Calculations on a Hf substitutional on Si paired with an Al substitutional on Si in β-silicon nitride in No. 176 (charge 0, spin 1/2, about Cs symmetry, nucleus: Si with 4 N at 1.71 to 1.72 Å, 1.72 Å from the atom with the most spin) with PBEsol on HSE06 geometries yield a Voronoi atomic spin population ρ of 0.006 electrons.
Calculations on adsorbed N2 on chd-precovered (1.9 nm⁻²) Ru(0001) (1.59 nm² cell, chd: 1,3-cyclohexadiene) with rev-vdW-DF2 (remark: this method missed its lab check on clean surfaces) yield an adsorption energy E_ads (negative = bound) of -0.79 eV.
With binary-encounter-Bethe (BEB) theory on G0W0 levels//ωB97X-D3(BJ), we obtain for gaseous BiO (name: bismuth monoxide) (remark: this method missed its lab check) a peak electron-impact total ionization cross section (TICS) of 6.77 Å².
With rev-vdW-DF2//r²SCAN+rVV10, we obtain for the reaction Hf(NMe2)3* + F* → Hf vacancy + HfF(NMe2)3(g) at a top Hf atom (originally bonded to 6 F; already out on the surface, 6.3 Å from its lattice site) on F-covered monoclinic HfO2(-111), 18.3 F atoms/nm² (1.31 nm² cell of a rebuilt version of the surface) (remark: not checked against measurements; the last uptake includes an O atom's return to its site; the surface has many rebuilt forms, and lower ones may exist; the surface is metastable, as it has a lower form) an E_des(etch product) of 2.28 eV.
With TASK, we obtain for a vacancy on the Si sublattice near the nitrided SiO2/4H-SiC interface on the polar faces (3.8 Å into the 4H-SiC from interface 2, the C face, (000-1), of 4H-SiC against nitrided SiO2, at a site bonded to 4 C) (remark: one site in one model; the defect moves or rebonds away from this site; its rebonding leaves an atom further out short of a bond; the same calculation in HSE06 missed its lab check) a defect effective U parameter centered on charge state +1 of 1.00 eV and a defect effective U parameter centered on charge state 0 of -1.10 eV.
Calculations on free-standing TiO2 in the rutile structure (P42/mnm, (110) slab, thickness = 6 cation layers) (2×1 cell, bare, doped with 2 N for O and 1 O vacancy per 38 Å² cell, dopants in the middle layers) with one-shot HSE06 on r²SCAN+rVV10 orbitals and geometries (remark: not checked against measurements; the k-mesh can miss a band edge) yield an IE (higher-E_vac face) of 8.25 eV and an ionisation energy on the lower-vacuum-level side of 8.05 eV.
With LAK with a full core hole on r²SCAN geometries, we obtain for an O atom (neighbours Zn at 1.87 Å (which has 4 O), Zn at 1.91 Å (4 O), Zn at 1.92 Å (4 O)) in amorphous In-Ga-Zn oxide (In:Ga:Zn = 1:3:6) (defect-free, quenched sample 7, 1 eV broadening, energy scale calibrated to ZnO's measured peak) (remark: such values missed their lab check; a learned potential made the glass) an O K-edge onset energy (σ = 0.25 Mb) of 531.50 eV, a spectral centroid Ec of the oxygen K-edge absorption in the range 528 to 548 eV of 538.59 eV, a photon energy of the 1st of 6 absorption maxima at the oxygen K edge of 533.2 eV, an absorption peak position E_peak at the O K edge (peak 2 of 6) of 536.1 eV, an energy position of peak 3 of 6 in the O K-edge absorption spectrum of 537.8 eV and an energy of the 4th of 6 peaks in the oxygen K-edge X-ray absorption spectrum of 539.9 eV.
Calculations on a F interstitial defect paired with a Ga substitutional on Zr in monoclinic zirconia in No. 14 (charge -1, spin 1/2, about C1 symmetry, nucleus: O with 1 O at 2.07 Å and 3 Zr at 2.09 to 2.17 Å, 2.07 Å from the atom with the most spin) with r²SCAN on HSE06 geometries (remark: this charge is never the stable one) yield an electric quadrupole interaction constant eQV_zz/h of O-17 of -3.91 MHz and a Voronoi atomic spin population ρ of 0.353 electrons.
Calculations on Mo substituting for Ni at the coincidence interface of NiAl(110) with bcc Ta(110) (one solute atom per 0.70 nm², matched at 2:3 surface cells, rotated by 0°, Ta strained by 0.1% and 0.1%) with r²SCAN (remark: this method missed its lab check; an idealized interface, with no sites tried inside the Ta; the conductor would break within itself first) yield a solute-induced change in the work of separation per solute atom in the Rice-Wang model, solute on the Ta side after fracture (negative = embrittling) of 1.11 eV and a W_sep(segregated) − W_sep(clean), solute on the Ta free surface of 0.26 J/m².
Calculations on the O2* → 2 O* step over Rh(211) with ethylcyclopentadienyl (EtCp) preadsorbed at 1.7 ligands/nm² (simulation cell of 1.78 nm² in the surface plane) with RPBE//rev-vdW-DF2 (remark: not checked against measurements; it may split as it lands) yield an energy of reaction with all species adsorbed separately of -2.63 eV.
With HSE06, we obtain for a N substitutional on O paired with a N substitutional on O in hafnon (hafnium silicate) (charge +1, spin 1/2, about C1 symmetry, nucleus: O with 1 Si at 1.61 Å and 2 Hf at 2.13 to 2.30 Å, 2.83 Å from the atom with the most spin) (remark: a lower, rearranged state exists; the sign means little, as η is near 1) an electric quadrupole interaction constant eQV_zz/h of O-17 of -2.86 MHz and an EFG asymmetry parameter η of 0.90.
With BEEF-vdW on rev-vdW-DF2 geometries, we obtain for an ordered monolayer of the carboxylic acid C11H5F17O2 (R-COOH → RCOO* + ½ H2, R = 1H,1H,2H,2H-perfluorodecyl) on Cu(110) (clean surface) (molecular coverage 2.79 nm⁻², 1 per periodic cell) (remark: not checked against measurements) a bare-surface work function Φ0 of 4.66 eV.
With PBEsol ΔSCF on r²SCAN+rVV10 geometries, we obtain for an O atom (in C5H7O2, which has no bond to the surface; bonded to C; accepting 3 H bonds from N; one of 2 alike) of reacted acetylacetone (enol) (split into C5H7O2 (with no bond to the surface) and H (on N)) on AlN(10-10), with one NH2 on each top Al and one H on each top N (coverage 1.08 per nm²) (remark: its lab check passed, but had no case like this; other products may be lower) a BE(O 1s) relative to E_vac of the surface prior to adsorption (single-line experimental calibration) of 534.98 eV.
With harmonic transition-state theory on rev-vdW-DF2, we obtain for the reaction TiCpCl3* → TiCl3* + (Cp)* on Al-terminated Al3Ti(110) precovered with 2.9 CH3CH(CH2)CH3 per nm² (1.4 nm² cell) (remark: this method missed its lab check on clean surfaces' barriers; the barrier may be too high, as the path starts above the reactants' lowest state; the layer rearranges into a higher form than its reference, and a lower one may exist; the search may have missed a lower arrangement of the layer; may be too fast, as any rise to the separated fragments isn't counted) a log10 of the reactive sticking coefficient at 300 °C, neglecting site blocking by the layer of -12.4.
With RPBE//rev-vdW-DF2, we obtain for Hhfac adsorbed on Ir(100) (Hhfac: hexafluoroacetylacetone (enol)) (remark: the same calculation in rev-vdW-DF2 missed its lab check) an adsorption energy E_ads (negative = bound) of -0.41 eV and a reaction energy of formation from gaseous H2O, CH4, HF and H2 of 10.92 eV.
Calculations on an In atom (bonded to 6 O at 2.12 to 2.42 Å) in amorphous phase of In-Ga-Zn-O with 5:1:3 cation stoichiometry (quenched sample no. 6, free of defects) with HSE06 on r²SCAN geometries (remark: such values missed their lab check, which had only other elements; a learned potential made the glass) yield a ¹¹⁵In NMR quadrupolar coupling parameter C_Q of -166 MHz.